With PBEsol, we obtain for La3ScO6 [R3] (+0.8% biaxial strain in the (0001) plane) a strain perpendicular to the (0001) plane of -0.654 %. With PBE+D3(BJ), we obtain for trigonal ReMo3S4Se4 [P3m1] (-1.5% biaxial strain in the (0001) plane) a strain perpendicular to the (0001) plane of 0.606 %. With PBE, we obtain for hexagonal intermetallic AuNiSn2 [P-6m2] (-3.6% biaxial strain in the (0001) plane) a strain perpendicular to the (0001) plane of 4.342 %. Calculations on trigonal ordered GaP0.5As0.5 [P3m1] (+3% biaxial strain in the (0001) plane) with r²SCAN yield a strain perpendicular to the (0001) plane of -1.172 %. Calculations on trigonal ordered Mg0.5Zn0.5O [P3m1] (+1% biaxial strain in the (0001) plane) with PBE yield a strain perpendicular to the (0001) plane of -1.065 %. Calculations on rhombohedral iron palladium silicide (FePdSi4) [R-3m] (-0.75% biaxial strain in the (0001) plane) with r²SCAN yield a strain perpendicular to the (0001) plane of 0.546 %. Calculations on rhombohedral indium gallium phosphide (In2Ga5P7) [R3m] (-0.75% biaxial strain in the (0001) plane) with PBE yield a strain perpendicular to the (0001) plane of 0.341 %. With PBEsol, we obtain for trigonal ordered ZrGe0.75Sn0.25 [P3m1] (-1.2% biaxial strain in the (0001) plane) a strain perpendicular to the (0001) plane of 1.399 %. Calculations on rhombohedral ruthenium palladium silicide (RuPdSi4) [R-3m] (-1% biaxial strain in the (0001) plane) with PBE yield a strain perpendicular to the (0001) plane of 1.098 %. Calculations on hexagonal ordered CdS0.5Se0.5 [P-6m2] (+2.4% biaxial strain in the (0001) plane) with r²SCAN yield a strain perpendicular to the (0001) plane of -1.821 %. Calculations on hexagonal barium tantalum oxide (Ba4Ta2O9) [P63/m] (+2.4% biaxial strain in the (0001) plane) with PBEsol yield a strain perpendicular to the (0001) plane of -2.753 %. Calculations on trigonal Ge2SbGaTe5 [P3m1] (-0.5% biaxial strain in the (0001) plane) with rev-vdW-DF2 yield a strain perpendicular to the (0001) plane of 0.537 %.